Computed values

MnCuInAl (space group P4mm), (110) surface, 4.2 Å film by PBE (remark: doubtful) => spin polarisation near the Fermi level -41.71 %
β-GaSe (space group P63/mmc), sheet, 3 layers by LDA => ionization energy 5.5 eV; vs experimental value: GaSe (phase not stated): ionisation energy = 5.4 eV